First-principles data

## MnHgTe$_{2}$ in #166
PBEsol+DMFT results
highest long-lived on-site d-electron moment in the paramagnetic (PM) phase: 3.181 μ_B
maximum short-time (τ = 0) d-shell moment: 3.401 μ_B

## ScInN2 in Pmc21, (010) surface, 6.1 Å film
HSE06 hybrid DFT results
ionisation energy: 5.77 eV

## K$_{2}$Na$_{2}$SeTe in #99, substitutional Ag impurity at the Na site, on 1 of 8 sublattice sites
HSE06 hybrid DFT results
energy of substitution: 1.19 eV

## RbNa2SbO4 in I-42m, (100) surface, 14.9 Å film
HSE06 hybrid DFT results
ionisation energy: 7.32 eV

## MgYAl$_{4}$ in #164, (10-10) slab, film thickness 14.3 Å
HSE06 hybrid DFT results
electron work function: 3.45 eV

## C15 ScAl$_{2}$, substitutional Si impurity at the Al site, on 1 of 16 sublattice sites
SevenNet-l3i5 (machine-learned potential) results
energy of substitution: -0.16 eV

## Ti3Si in Pm-3n, neutral Si vacancy, 32-atom cell
HSE06 hybrid DFT results
density of states within about 0.4 eV of the Fermi energy: 1.027 states/eV per atom

## In2GaAs2Sb in P-3m1, Si substituting for Ga, 1 in 4
MS-B86bl results
remark: doubtful: it includes the strain energy of another functional's geometry
energy of substitution: 0.52 eV

## BaAg$_{2}$Te$_{2}$ in #62, (010) slab, film thickness 9.2 Å
r2SCAN meta-GGA results
remark: doubtful: it includes the strain energy of another functional's geometry
surface energy σ: 0.42 J/m²

## Ti$_{2}$WAl in #123
vdW-DF-cx results
density of states within about 0.4 eV of the Fermi energy: 0.674 states/eV per atom

## (001) F$_6$NaRh surface in Fm$\bar{3}$m, slab thickness = 12.5 Å
DFT-LDA results
electron work function: 7.97 eV

## Ag$_{8}$Ge in #139, (100) slab, film thickness 17.2 Å
r2SCAN meta-GGA results
electron work function: 4.06 eV

## NbW$_{3}$S$_{6}$Se$_{2}$ in #187, neutral vacancy on the S sublattice (site 1 of 3), supercell of 36 atoms
rev-vdW-DF2 results
density of states within about 0.4 eV of the Fermi energy: 0.259 states/eV per atom

## USiSe in #139
AM05+SOC results
density of states within about 0.4 eV of the Fermi energy: 1.479 states/eV per atom
highest spin moment of any atom: 1.042 μ_B
maximum absolute site-resolved orbital moment m$_{orb}$: 1.508 μ_B

## RuCuAl$_{2}$ in #225
MACE-MPA-0 (machine-learned potential) results
cell volume per atom: 13.1 Å³/atom

## Yb$_{2}$CN$_{2}$O$_{2}$ in #164
DFT (PBEsol) results
density of states within about 0.4 eV of the Fermi energy: 3.234 states/eV per atom